{"compound": "PdPb2", "space_group": "No. 140", "system": "(100)-oriented surface, film 13.8 angstroms in thickness", "method": "PBEsol", "work function [eV]": 3.85}